SrPd4Ag8 (I4/mmm) by r2SCAN meta-GGA → interband ε2 at 3 eV 8.6, interband ε2 at 5 eV 3.7
Cu2ZrTeSeS (C2/m) by r2SCAN meta-GGA → interband ε2 at 3 eV 9.4, interband ε2 at 5 eV 8.4
Y2RhPd3Ge4 (P-4m2) by r2SCAN meta-GGA → interband ε2 at 3 eV 9.4, interband ε2 at 5 eV 7.8
Ni2IrZn6 (P-3m1) by r2SCAN meta-GGA → interband ε2 at 0.5 eV 79, interband ε2 at 0.75 eV 58, interband ε2 at 1 eV 35, interband ε2 at 1.25 eV 28, interband ε2 at 1.5 eV 22, interband ε2 at 2 eV 19
MgMn2Ni9 (P4/mmm) by r2SCAN meta-GGA → interband ε2 at 0.5 eV 48, interband ε2 at 0.75 eV 46, interband ε2 at 1 eV 37, interband ε2 at 1.25 eV 34, interband ε2 at 1.5 eV 23, interband ε2 at 2 eV 31
Y2CoPd (P4/mmm) by r2SCAN meta-GGA → interband ε2 at 3 eV 9.6, interband ε2 at 5 eV 9.1
LaNi4Rh (Cmmm) by r2SCAN meta-GGA → interband ε2 at 3 eV 14, interband ε2 at 5 eV 7.2
MgPdPt4As (P4/mmm) by r2SCAN meta-GGA → interband ε2 at 3 eV 14, interband ε2 at 5 eV 6.2
Ta12V (R-3m) by r2SCAN meta-GGA → interband ε2 at 0.5 eV 76, interband ε2 at 0.75 eV 53, interband ε2 at 1 eV 43, interband ε2 at 1.25 eV 40, interband ε2 at 1.5 eV 41, interband ε2 at 2 eV 33
CaMg4Ag5 (P4/mmm) by r2SCAN meta-GGA → interband ε2 at 0.5 eV 85, interband ε2 at 0.75 eV 40, interband ε2 at 1 eV 19, interband ε2 at 1.25 eV 13, interband ε2 at 1.5 eV 10, interband ε2 at 2 eV 12
LaCu3Al2 (Cmmm) by r2SCAN meta-GGA → interband ε2 at 3 eV 12, interband ε2 at 5 eV 9.3
PdSn3 (Cmcm) by r2SCAN meta-GGA → interband ε2 at 3 eV 12, interband ε2 at 5 eV 5.1
La2Ni4Zn5 (Fmmm) by r2SCAN meta-GGA → interband ε2 at 0.5 eV 97, interband ε2 at 0.75 eV 47, interband ε2 at 1 eV 39, interband ε2 at 1.25 eV 26, interband ε2 at 1.5 eV 22, interband ε2 at 2 eV 15
ScMgRh (Pnma) by r2SCAN meta-GGA → interband ε2 at 3 eV 13, interband ε2 at 5 eV 6.4
AcMg4In2 (R-3m) by r2SCAN meta-GGA → interband ε2 at 0.5 eV 44, interband ε2 at 0.75 eV 28, interband ε2 at 1 eV 26, interband ε2 at 1.25 eV 28, interband ε2 at 1.5 eV 31, interband ε2 at 2 eV 33
LaPtGa (P-6m2) by r2SCAN meta-GGA → interband ε2 at 0.5 eV 30, interband ε2 at 0.75 eV 53, interband ε2 at 1 eV 59, interband ε2 at 1.25 eV 20, interband ε2 at 1.5 eV 17, interband ε2 at 2 eV 11
MnZn2 (P6/mmm) by r2SCAN meta-GGA → interband ε2 at 3 eV 23, interband ε2 at 5 eV 7.2
Ba4IrAuBr2 (P2/m) by r²SCAN+rVV10 → interband ε2 at 3 eV 6.2, interband ε2 at 5 eV 4.4
Y4Ir3Ga (Pmm2) by r2SCAN meta-GGA → interband ε2 at 3 eV 13, interband ε2 at 5 eV 6.2
ScHfRuIr (F-43m) by r2SCAN meta-GGA → interband ε2 at 3 eV 11, interband ε2 at 5 eV 16
SrAlSi (I41md) by r2SCAN meta-GGA → interband ε2 at 3 eV 17, interband ε2 at 5 eV 6.9
Yb2PdGe6 (Amm2) by r2SCAN meta-GGA → interband ε2 at 3 eV 13, interband ε2 at 5 eV 8.2
LaNiRh (Imma) by r2SCAN meta-GGA → interband ε2 at 0.5 eV 43, interband ε2 at 0.75 eV 39, interband ε2 at 1 eV 41, interband ε2 at 1.25 eV 45, interband ε2 at 1.5 eV 37, interband ε2 at 2 eV 21
Hf5ZrRu6 (Cmmm) by r2SCAN meta-GGA → interband ε2 at 0.5 eV 22, interband ε2 at 0.75 eV 36, interband ε2 at 1 eV 26, interband ε2 at 1.25 eV 23, interband ε2 at 1.5 eV 21, interband ε2 at 2 eV 23